Formula & Space group & System & experimental value & Theory & Remark & Result \\
\hline
YAlN2 & P3m1 & C substituting for N (site 6 of 6), 16.7% C & - & GGA-PBE & - & total magnetization of the cell 0.951 Bohr magnetons; max. atomic spin moment ms 0.417 Bohr magnetons \\
rhombohedral Hf3ZrCN3 (11-20) surface & R3m & 6.5 Å thick film & - & GGA-PBE & - & surface energy 2.9 J/m^2 \\
W & Im-3m & (110) surface, 11.2 Å film & work function = 5.25 eV ((110) face, clean surface) & GGA-PBE & - & workfunction 4.8 eV \\
InAl2Sb3 & P1 & - & - & r²SCAN & - & lattice parameter along the a axis 4.460 Å; lattice constant b 7.707 Å; c-axis length 11.78 Å \\
monoclinic ZrTi2GeO8 & Pm & V_O (q = 0) (site 4 of 8), 24-atom simulation cell & - & r²SCAN & - & calculated widest DOS gap near the Fermi level EF 2.400 eV; calculated ε(lowest unoccupied) − ε(highest occupied) 2.400 eV \\
tetragonal Y4O4BrCl3 & I4mm & - & - & GGA-PBE & - & mass density 4.043 g cm⁻³; mean nearest-neighbour distance 2.518 Å; lattice parameter along the a axis 5.391 Å; c-axis length 17.13 Å; average distance from Cl to its 18 nearest neighbors 3.664 Å; average distance from Br to its 18 nearest neighbors 3.702 Å \\
orthorhombic Fe2N (001) surface & Pbcn & 4.7 Å thick film & - & GGA-PBEsol & - & DOS within ~0.2 eV of EF 1.061 states/eV per atom; spin polarisation in the vicinity of the Fermi level -39.27 %; max. atomic spin moment ms 2.382 Bohr magnetons \\
monoclinic YScCl2 & P2/m & freestanding sheet, 1 ML & - & PBE+D3(BJ) & - & mean nearest-neighbour distance 2.597 Å; thickness between the outermost atoms 6.177 Å; lattice parameter along the a axis 3.582 Å; lattice constant b 6.064 Å \\
TiPtSe2Te2 & P3m1 & Bi substituting for Te (site 2 of 4), 8.33% Bi & - & PBE+D3(BJ) & - & lattice parameter along the a axis 3.778 Å; average distance from the impurity site to the 3 nearest atoms 2.737 Å; change in average atomic volume 0.171 % \\
orthorhombic GaAlAs2 (100) surface & Pmn21 & 8.1 Å thick film & - & GGA-PBE & - & mean nearest-neighbour distance 2.457 Å; geometric slab thickness excluding atomic radii 6.532 Å; smallest interatomic separation 2.434 Å \\
trigonal ZnCd3Se2Te2 & P3m1 & Al_Cd (next to 4 Te), 1 in every 12 substituted & - & GGA-PBE & - & lattice parameter along the a axis 4.437 Å; c-axis length 14.67 Å; average distance from the impurity site to the 4 nearest atoms 2.668 Å; change in average atomic volume -0.441 % \\
tetragonal ThMn2Ge2 (100) surface & I4/mmm & 8.0 Å thick film & - & GGA-PBEsol & - & mean nearest-neighbour distance 2.505 Å; geometric slab thickness excluding atomic radii 6.277 Å; smallest interatomic separation 2.340 Å \\
CdHg2Te3 & - & slab cut parallel to the (010) plane, film thickness ~14 Å, {110}-oriented with respect to the parent cubic axes, S in place of the outermost Te & - & HSE & - & EA 4.9 eV \\
orthorhombic GeSi4C & Imm2 & - & - & GGA-PBEsol & - & lattice parameter along the a axis 3.588 Å; lattice constant b 3.654 Å; c-axis length 15.56 Å; mass density 3.207 g cm⁻³; mean nearest-neighbour distance 2.179 Å; smallest interatomic separation 2.029 Å \\
trigonal Ti2HfCN2 & P-3m1 & - & - & DFT-LDA & - & DOS within ~0.2 eV of EF 0.324 states/eV per atom; polycrystalline shear modulus in the Voigt-Reuss-Hill approximation 195.7 GPa; Young's modulus E in the Hill approximation 477.5 GPa; single-crystal elastic constant C11 526.8 GPa; single-crystal elastic constant C12 131.2 GPa; single-crystal elastic constant C13 183.7 GPa \\
orthorhombic W3MoRu2 & Amm2 & - & - & GGA-PBE & doubtful: it includes the strain energy of another functional's geometry & mixing energy relative to WMo and WRu in the Amm2 structure 120.9 meV/atom \\